First-principles data

a constant relaxation time in r2SCAN with spin-orbit coupling run on Rb2CuSb [Cmcm], temperature: 300, doping: 18 finished: Seebeck coefficient at 300 K and an electron concentration of 10¹⁸ cm⁻³ in the constant relaxation time approximation = -409 μV/K, thermoelectric power from the band structure alone at a hole density of 10¹⁸ cm⁻³ and 300 K = 683 μV/K